Computed values

DFT-PBEsol predicts that C40 NbSi2 (P6422) (-1.5% uniaxial strain along [1-100]) has a density of states N(E) averaged over approximately EF ± 0.2 eV of 0.398 states/eV per atom, an elastic strain energy of 3.867 meV/atom and a uniaxial stress (tension positive) of -5.661 GPa.